{"formula": "β-Ga2O3", "sg": "C2/m, monoclinic", "case": "Ir substituting for Ga (IrGa), on the Ga site with 6 O neighbours at a mean 2.00 Å, net spin 2 μB at charge +2 and 1 μB at charge +1", "xc": "HSE06", "remark": "the host also self-traps holes; such barriers missed their lab check, and real ones can be far lower", "classical h⁺ capture barrier (CCD curve crossing, q_initial = +1) [eV]": 0.03, "Marcus barrier for hole capture in charge state +1 [eV]": 0.03}
{"formula": "HfO2", "sg": "Pca21", "case": "Si on Hf's site, net spin 1 μB at charge -1 and 0 μB at charge -2", "xc": "DD-r2SCAN", "remark": "such barriers missed their lab check, and real ones can be far lower", "classical electron trapping barrier from configuration-coordinate potential energy curves, defect charge -1 before capture [eV]": 0.00, "Marcus electron-capture barrier, q = -1 [eV]": 0.00}
{"formula": "alpha-quartz SiO2", "sg": "P3221, trigonal", "case": "F substituting for O complexed with S substituting for O (FO–SO), net spin 1 μB at charge 0 and 0 μB at charge -1, in a metastable form at charge 0", "xc": "HISS", "remark": "it has rearranged away from the named sites; one charge is never the lowest (negative U); one vibration describes it poorly; such barriers missed their lab check, and real ones can be far lower", "classical electron trapping barrier from configuration-coordinate potential energy curves, defect charge 0 before capture [eV]": 0.03, "Marcus electron-capture barrier, q = 0 [eV]": 0.11}
{"formula": "w-AlN", "case": "Mg substituting for Al complexed with an Al monovacancy (MgAl–VAl), net spin 3 μB at charge -1 and 2 μB at charge -2", "xc": "HSE06", "remark": "the spin is unsure; the pair isn't bound at some charges; from an extrapolated curve; such barriers missed their lab check, and real ones can be far lower", "classical h⁺ capture barrier (CCD curve crossing, q_initial = -2) [eV]": 1.44}
{"formula": "tetragonal SrTiO3", "sg": "I4/mcm, tetragonal", "case": "Ti monovacancy (VTi), net spin 0 μB at charge -2 and 1 μB at charge -3, in a metastable form at charge -2", "xc": "r2SCAN", "remark": "one charge is never the lowest (negative U); one vibration describes it poorly; depends on the cell's size; may include a distortion of the host itself; from an extrapolated curve; such barriers missed their lab check, and real ones can be far lower", "classical electron trapping barrier from configuration-coordinate potential energy curves, defect charge -2 before capture [eV]": 0.32, "Marcus electron-capture barrier, q = -2 [eV]": 0.18, "classical h⁺ capture barrier (CCD curve crossing, q_initial = -3) [eV]": 0.58, "Marcus barrier for hole capture in charge state -3 [eV]": 0.56}
{"formula": "zinc-blende AsGa", "sg": "F-43m, cubic", "case": "technetium-for-gallium substitution, total spin moment of 1 μB in the +1 charge state and 0 μB in the 0 charge state", "xc": "DD-r2SCAN", "remark": "such barriers missed their lab check, and real ones can be far lower", "classical h⁺ capture barrier (CCD curve crossing, q_initial = 0) [eV]": 0.06, "Marcus barrier for hole capture in charge state 0 [eV]": 0.05}
{"formula": "wurtzite GaN", "case": "F interstitial complexed with the H interstitial (F_i–H_i), net spin 0 μB at charge +2 and 1 μB at charge +1", "xc": "r2SCAN", "remark": "the same atoms are lower as another defect; it has rearranged away from the named sites; one vibration describes it poorly; such barriers missed their lab check, and real ones can be far lower", "classical h⁺ capture barrier (CCD curve crossing, q_initial = +1) [eV]": 0.88}